Task: estimate the r2SCAN + spin-orbit coupling + Boltzmann transport with a constant mean free path result for Hf4CuSi4 in C2/m, monoclinic (r2SCAN-relaxed structure, b < c < a) (remark: not checked against measurements).
Answer: transverse ordinary magnetoresistance Δρ/ρ_0 (three-axis mean, B × mean free path = 100 T·nm) 1.3 %, transverse ordinary magnetoresistance Δρ/ρ_0 (three-axis mean, B × mean free path = 1000 T·nm) 44 %, longitudinal orbital MR (three-axis average, field × mean free path = 100 T nm) 0.79 % and longitudinal orbital MR (three-axis average, field × mean free path = 1000 T nm) 25 %

Q: What does LAK + Boltzmann transport with a constant mean free path give for Ir4Si5 in P21/m, monoclinic (geometry optimized at the r²SCAN level, axis convention b < a < c) (remark: not checked against measurements)?
A: The transverse ordinary magnetoresistance Δρ/ρ_0 (three-axis mean, B × mean free path = 100 T·nm) is 1.1 %, the transverse ordinary magnetoresistance Δρ/ρ_0 (three-axis mean, B × mean free path = 1000 T·nm) is 32 %, the longitudinal orbital MR (three-axis average, field × mean free path = 100 T nm) is 0.33 % and the longitudinal orbital MR (three-axis average, field × mean free path = 1000 T nm) is 8.8 %.

Task: estimate the r2SCAN + Boltzmann transport with a constant mean free path result for Lu4NiGa12 in Im-3m, cubic (geometry optimized at the r²SCAN level) (remark: not checked against measurements).
Answer: transverse ordinary magnetoresistance Δρ/ρ_0 (three-axis mean, B × mean free path = 100 T·nm) 11 %, transverse ordinary magnetoresistance Δρ/ρ_0 (three-axis mean, B × mean free path = 1000 T·nm) 280 %, longitudinal orbital MR (three-axis average, field × mean free path = 100 T nm) 6.9 % and longitudinal orbital MR (three-axis average, field × mean free path = 1000 T nm) 48 %

Q: What does PBEsol + Boltzmann transport with a constant mean free path give for Pd2As in P-62m, hexagonal (geometry optimized at the r²SCAN level) (remark: not checked against measurements)?
A: The transverse ordinary magnetoresistance Δρ/ρ_0 (three-axis mean, B × mean free path = 100 T·nm) is 1.9 %, the transverse ordinary magnetoresistance Δρ/ρ_0 (three-axis mean, B × mean free path = 1000 T·nm) is 54 %, the longitudinal orbital MR (three-axis average, field × mean free path = 100 T nm) is 0.73 % and the longitudinal orbital MR (three-axis average, field × mean free path = 1000 T nm) is 11 %.

Q: What does PBEsol + Boltzmann transport with a constant mean free path give for Pd5ZnP in P4/mmm, tetragonal (geometry optimized at the r²SCAN level) (remark: not checked against measurements)?
A: The transverse ordinary magnetoresistance Δρ/ρ_0 (three-axis mean, B × mean free path = 100 T·nm) is 1.2 %, the transverse ordinary magnetoresistance Δρ/ρ_0 (three-axis mean, B × mean free path = 1000 T·nm) is 35 %, the longitudinal orbital MR (three-axis average, field × mean free path = 100 T nm) is 0.40 % and the longitudinal orbital MR (three-axis average, field × mean free path = 1000 T nm) is 11 %.

Task: estimate the HSE06 + Boltzmann transport with a constant mean free path result for YRhSi in Pnma (r2SCAN structure, axes b < a < c) (remark: not checked against measurements).
Answer: transverse ordinary magnetoresistance Δρ/ρ_0 (three-axis mean, B × mean free path = 100 T·nm) 0.43 %, transverse ordinary magnetoresistance Δρ/ρ_0 (three-axis mean, B × mean free path = 1000 T·nm) 21 %, longitudinal orbital MR (three-axis average, field × mean free path = 100 T nm) 0.18 % and longitudinal orbital MR (three-axis average, field × mean free path = 1000 T nm) 8.5 %

Task: estimate the r2SCAN + Boltzmann transport with a constant mean free path result for CaGa2Al2 in I4/mmm (r2SCAN structure) (remark: not checked against measurements).
Answer: transverse ordinary magnetoresistance Δρ/ρ_0 (three-axis mean, B × mean free path = 100 T·nm) 4.0 %, transverse ordinary magnetoresistance Δρ/ρ_0 (three-axis mean, B × mean free path = 1000 T·nm) 71 %, longitudinal orbital MR (three-axis average, field × mean free path = 100 T nm) 2.1 % and longitudinal orbital MR (three-axis average, field × mean free path = 1000 T nm) 23 %

Q: What does r2SCAN + Boltzmann transport with a constant mean free path give for Ti3Rh2In3 in P-62m, hexagonal (geometry optimized at the r²SCAN level) (remark: not checked against measurements)?
A: The transverse ordinary magnetoresistance Δρ/ρ_0 (three-axis mean, B × mean free path = 100 T·nm) is 2.1 %, the transverse ordinary magnetoresistance Δρ/ρ_0 (three-axis mean, B × mean free path = 1000 T·nm) is 69 %, the longitudinal orbital MR (three-axis average, field × mean free path = 100 T nm) is 0.65 % and the longitudinal orbital MR (three-axis average, field × mean free path = 1000 T nm) is 10 %.

Q: What does LAK + Boltzmann transport with a constant mean free path give for BaAg in Pnma (r2SCAN structure, axes b < c < a) (remark: not checked against measurements)?
A: The transverse ordinary magnetoresistance Δρ/ρ_0 (three-axis mean, B × mean free path = 100 T·nm) is 3.3 %, the transverse ordinary magnetoresistance Δρ/ρ_0 (three-axis mean, B × mean free path = 1000 T·nm) is 92 %, the longitudinal orbital MR (three-axis average, field × mean free path = 100 T nm) is 1.9 % and the longitudinal orbital MR (three-axis average, field × mean free path = 1000 T nm) is 35 %.

Task: estimate the r2SCAN + Boltzmann transport with a constant mean free path result for ZrPdSb in Pnma, orthorhombic (geometry optimized at the r²SCAN level, axis convention b < a < c) (remark: not checked against measurements).
Answer: transverse ordinary magnetoresistance Δρ/ρ_0 (three-axis mean, B × mean free path = 100 T·nm) 3.4 %, transverse ordinary magnetoresistance Δρ/ρ_0 (three-axis mean, B × mean free path = 1000 T·nm) 67 %, longitudinal orbital MR (three-axis average, field × mean free path = 100 T nm) 1.7 % and longitudinal orbital MR (three-axis average, field × mean free path = 1000 T nm) 32 %

Task: estimate the HSE06 + Boltzmann transport with a constant mean free path result for CaPt5 in P6/mmm, hexagonal (geometry optimized at the r²SCAN level) (remark: not checked against measurements).
Answer: transverse ordinary magnetoresistance Δρ/ρ_0 (three-axis mean, B × mean free path = 100 T·nm) 2.7 %, transverse ordinary magnetoresistance Δρ/ρ_0 (three-axis mean, B × mean free path = 1000 T·nm) 52 %, longitudinal orbital MR (three-axis average, field × mean free path = 100 T nm) 1.0 % and longitudinal orbital MR (three-axis average, field × mean free path = 1000 T nm) 13 %

Q: What does r2SCAN + spin-orbit coupling + Boltzmann transport with a constant mean free path give for La4B2CI5 in C2/m, monoclinic (r2SCAN-relaxed structure, b < c < a) (remark: not checked against measurements; without dispersion, so weakly bound layers or chains may lie too far apart)?
A: The transverse ordinary magnetoresistance Δρ/ρ_0 (three-axis mean, B × mean free path = 100 T·nm) is 1.6 %, the transverse ordinary magnetoresistance Δρ/ρ_0 (three-axis mean, B × mean free path = 1000 T·nm) is 130 %, the longitudinal orbital MR (three-axis average, field × mean free path = 100 T nm) is 0.98 % and the longitudinal orbital MR (three-axis average, field × mean free path = 1000 T nm) is 42 %.

Q: What does r2SCAN + Boltzmann transport with a constant mean free path give for La7Pt3 in P63mc, hexagonal (geometry optimized at the r²SCAN level) (remark: not checked against measurements)?
A: The transverse ordinary magnetoresistance Δρ/ρ_0 (three-axis mean, B × mean free path = 100 T·nm) is 5.5 %, the transverse ordinary magnetoresistance Δρ/ρ_0 (three-axis mean, B × mean free path = 1000 T·nm) is 130 %, the longitudinal orbital MR (three-axis average, field × mean free path = 100 T nm) is 2.5 % and the longitudinal orbital MR (three-axis average, field × mean free path = 1000 T nm) is 36 %.

Q: What does PBEsol + Boltzmann transport with a constant mean free path give for LaOs2B2 in Fddd (r2SCAN structure, axes a < b < c) (remark: not checked against measurements)?
A: The transverse ordinary magnetoresistance Δρ/ρ_0 (three-axis mean, B × mean free path = 100 T·nm) is 1.6 %, the transverse ordinary magnetoresistance Δρ/ρ_0 (three-axis mean, B × mean free path = 1000 T·nm) is 42 %, the longitudinal orbital MR (three-axis average, field × mean free path = 100 T nm) is 0.55 % and the longitudinal orbital MR (three-axis average, field × mean free path = 1000 T nm) is 11 %.

Q: What does r2SCAN + spin-orbit coupling + Boltzmann transport with a constant mean free path give for TiNiGe in Pnma, orthorhombic (geometry optimized at the r²SCAN level, axis convention b < a < c) (remark: not checked against measurements)?
A: The transverse ordinary magnetoresistance Δρ/ρ_0 (three-axis mean, B × mean free path = 100 T·nm) is 4.5 %, the transverse ordinary magnetoresistance Δρ/ρ_0 (three-axis mean, B × mean free path = 1000 T·nm) is 130 %, the longitudinal orbital MR (three-axis average, field × mean free path = 100 T nm) is 0.65 % and the longitudinal orbital MR (three-axis average, field × mean free path = 1000 T nm) is 7.8 %.

Task: estimate the HSE06 + Boltzmann transport with a constant mean free path result for LiPdH in P4/mmm, tetragonal (geometry optimized at the r²SCAN level) (remark: not checked against measurements).
Answer: transverse ordinary magnetoresistance Δρ/ρ_0 (three-axis mean, B × mean free path = 100 T·nm) 0.19 %, transverse ordinary magnetoresistance Δρ/ρ_0 (three-axis mean, B × mean free path = 1000 T·nm) 9.2 %, longitudinal orbital MR (three-axis average, field × mean free path = 100 T nm) 0.018 % and longitudinal orbital MR (three-axis average, field × mean free path = 1000 T nm) 0.83 %